We ran DD-PBE0 on HSE06 geometries on N on O's site next to N on O's site in wurtzite ZnO (space group P63mc) (charge +1, spin 1/2, about C1 symmetry, nucleus: Zn with 3 O at 1.91 to 1.93 Å and 1 N at 2.10 Å, 2.1 Å from the atom with the most spin) (remark: this charge is never the stable one) and found that its zinc-67 nuclear quadrupole coupling constant (NQCC) is 39.9 MHz and its net unpaired spin inside the atomic Voronoi polyhedron is 0.024 electrons.
When gaseous Mo(EtCp)2H2 (name: bis(ethylcyclopentadienyl)dihydridomolybdenum) is calculated with ωB97X-D3(BJ), the minimum center–ligand bond length r(Mo–C) is 2.222 Å, the longest Mo(center)–C(ligand) distance is 2.328 Å, the molybdenum–hydrogen distance (centre to ligand) is 1.668 Å, the EtCp-Mo-EtCp angle is 152 degrees, the EtCp-Mo-H angle is 101 degrees and the H–Mo–H angle is 76 deg.
When the gas-phase reaction Mo(NtBu)2(NEtMe)2 → Mo(NtBu)2(NEtMe) + NEtMe is calculated with a collision-limit estimate on ωB97M-V//PBE0-D3(BJ) (remark: not checked against measurements), the log10 of an upper bound on the high-pressure rate constant in s⁻¹ at 200 °C is -12.1, the log10 of an upper bound on the high-pressure rate constant in s⁻¹ at 300 °C is -6.3 and the log10 of an upper bound on the high-pressure rate constant in s⁻¹ at 400 °C is -2.2.
When an O atom (bonded to 2 In and 2 Zn at 2.04 to 2.37 Å) in amorphous InGaZnO4 (cooled at 270 K/ps) (defect-free, quenched sample 4) is calculated with HSE06 on r2SCAN geometries (remark: such values missed their lab check; a learned potential made the glass), the C_Q (e²qQ/h) of ¹⁷O is 2.34 MHz.
When the reaction H(g) + H* → H2(g) (abstraction by a radical) at a surface Si atom on hydrogen-terminated Si(001)-2×1 surface (lateral cell area of 2.36 nm²) is calculated with r2SCAN+rVV10, the zero-point energy correction to the reaction energy from the separated reactants to the separated products is 0.06 eV.
When the gas-phase dissociation Ni(EtCp)2⁺ → Ni(EtCp) + EtCp⁺ is calculated with ωB97M-V//ωB97X-D3(BJ) (remark: not checked against measurements; a ground state's spin is unsure), the energy change on dissociation at 0 K is 5.14 eV.
We ran HSE06-D3(BJ)//r2SCAN+rVV10 on (ethylcyclopentadienyl)(pyrrolyl)ruthenium adsorbed on a full inhibitor layer of acetylacetone (enol) (bound by Hacac + NH2* → C5H7O2* + NH3; 3.4 per nm²) on amorphous Si3N4 with surface densities of 4.3 NH2 and 4.3 NH per nm² (slab cell with a surface area of 1.16 nm²) (remark: not checked against measurements; one patch of a glass that a learned potential made; the slab has a lower form) and found that its molecular E_ads, negative for exothermic adsorption is -0.74 eV.
When the third transition state in the aqueous cleavage of the Si-N bond of Si(OSiH3)2(NH2)-NHSiH3 (a cluster model of silicon oxynitride) by H3PO4 (3 further explicit waters, etchant at 1 mol/L, associative path; at this point: Si-N breaks) is calculated with ωB97M-V/SMD//B3LYP-D4, the Wiberg bond index of the Si–N bond to the leaving group is 0.14, the partial charge on the central Si from IAO population analysis is 1.91 e and the IAO charge q(N) of the leaving atom is -0.99 e.
We ran B2GP-PLYP-D3(BJ)//ωB97X-D3(BJ) on gas-phase CF3⁺ production via e⁻ + CF3NO → CF3⁺ + NO + 2e⁻ (parent molecule: trifluoronitrosomethane) (remark: this method's mean absolute error is over its lab check's limit) and found that its 0 K thermochemical limit for the reaction is 10.58 eV.
When one W atom on free-standing monolayer 1T-TiS2 with one S vacancy in the upper face is calculated with rev-vdW-DF2 on r2SCAN+rVV10 geometries (remark: the same calculation in r2SCAN+rVV10 missed its lab check; a lower path may be missing; the highest hop lies on one face, not in the crossing), the energy at the top of the pass-through barrier, relative to the atom far from the sheet is -4.60 eV and the transition-state energy of through-layer migration, adatom on the pristine layer as reference is 1.53 eV.
We ran DFT-r2SCAN on tetragonal MoSi2 (space group I4/mmm) (C11b, [100](010) shear, all other σij = 0) and found that its relative volume change at 1.4% shear strain is 0.0 %, its relative volume change at 3.5% shear strain is 0.1 %, its relative volume change at 7% shear strain is 0.5 %, its relative volume change at 10.5% shear strain is 1.2 % and its relative volume change at 14% shear strain is 2.1 %.
When the aqueous cleavage of the Si-O bond of Si(CH2SiH3)(OH)2-OSiH3 (a cluster model of a low-k film or a silane's monolayer) by water (associative mechanism, in pure water, 3 extra water molecules treated explicitly) is calculated with PBE0-D3(BJ)/SMD//B3LYP-D4 (remark: this method missed its lab check; the change with temperature is unreliable), the per-bond log10 TST rate (rate in s⁻¹) in water alone at T = 80 °C is -3.0 and the per-bond log10 TST rate (rate in s⁻¹) in water alone at T = 160 °C is -1.9.